Calculated properties

1. (101) PtCaGe surface (Pnma): PBEsol surface energy γ 0.8 J/m2
2. (001) double perovskite NbScSr2O6 surface (P2_1/c): r2SCAN surface energy γ 1.2 J/m2